{"formula": "orthorhombic RuB2(110)/B1 LiH(100)", "xc": "r2SCAN+rVV10", "remark": "this method failed a lab check: work of separation", "ideal work of separation [J/m^2]": 1.04}
{"formula": "tetragonal CoPt(100)/cubic LaAlO3(110)", "xc": "r2SCAN+rVV10", "remark": "this method failed a lab check: work of separation", "ideal work of separation [J/m^2]": 1.67}